First-principles data

According to PBEsol, the magnesium zinc selenide MgZn₂Se₃ (space group P6₃mc) has a Debye characteristic temperature from elastic data of 252.0 K. According to PET-OMAD-S (machine-learned potential), the Sc-Ag-Zn-Al compound ScAgZnAl (space group F4̄3m) has a min. optical phonon freq. at Γ (imag. as negative) of 119.6 cm⁻¹. According to r2SCAN, disilicon hexabromide (SiBr₃) (space group R3̄) (at 3 GPa) has a calculated smallest direct gap of 4.483 eV. According to PET-MAD-S 1.6 (machine-learned potential), Mo₄AlGeC₂ (space group P6̄m2) has a K_0 of 171 GPa. According to HSE06, Rb₂NbSeI₂Br₃ (space group Fmm2) has an E_form of -1.30 eV/atom. At the r2SCAN+rVV10 level, the Mg-Ti-Au compound MgTi₂Au₃ (space group P4/mmm) shows a cell volume per atom of 16.9 Å³ per atom. According to r2SCAN, InGa₂N₂As (space group P3m1) (at 10 GPa) has a cell volume per atom of 15.1 Å³ per atom. At the MEAM (force field) level, face-centered cubic iridium (biaxial ε_∥ = -1.6%, (111) plane) shows an E_strained − E_unstrained of 19.94 meV/atom and an avg. in-plane stress (+ = tension) of -14.72 GPa. According to HSE03, La4Sc (space group R-3m) has an electronic density of states near the Fermi level (within about 0.2 eV) of 1.248 states/eV per atom. At the PET-OMat-S (machine-learned potential) level, V₃CN₂ (space group Immm) shows a K_0 of 294 GPa. At the HSE06 level, the Mg-In compound Mg₂In (space group P6̄2m) shows a calculated energy band gap of 0.00 eV. Measurements on Mg2In (P-62m) find a band gap of 0 eV (a metal, no gap). According to PBEsol, Cu4SiGeSe6 (space group Cm) (remark: without LO-TO splitting) has a highest phonon wavenumber at q = 0 (without LO–TO splitting) of 402 cm⁻¹.